Ca₄H₆BrCl [C2/m, monoclinic] | optB88-vdW (remark: doubtful: it includes the strain energy of another functional's geometry) | mixing enthalpy with respect to P3̄m1 Ca₂H₃Br and P3̄m1 Ca₂H₃Cl: 2.800 meV/atom